We ran r²SCAN on HSE06 geometries on Mg on Ga's site next to P on N's site in wurtzite GaN (P63mc) (charge 0, spin 1/2, about C3v symmetry, nucleus: Ga with 4 N at 1.94 to 1.95 Å, 4.6 Å from the atom with the most spin, mean of 6 alike) (remark: the isotropic part lacks core polarization; in a test radical the isotropic part was over 25% off the all-electron value) and found that its isotropic hf interaction constant a of ⁶⁹Ga is -8.72 MHz and its ⁶⁹Ga anisotropic hyperfine parameter b (A∥ = a + 2b) is 0.88 MHz.
When Bi replacing Ga (Bi_{Ga}) in β-Ga2O3 (No. 12) (charge +1, spin 1/2, on the Ga site with 6 O at a mean 2.00 Å, about Cs symmetry, nucleus: Ga with 6 O at 1.93 to 2.09 Å, 5.52 Å from the atom with the most spin, mean of 2 alike) is calculated with hybrid DFT (HSE06) (remark: the isotropic part lacks core polarization), the isotropic hf interaction constant a of ⁶⁹Ga is 13.6 MHz and the ⁶⁹Ga anisotropic hyperfine parameter b (A∥ = a + 2b) is 0.17 MHz.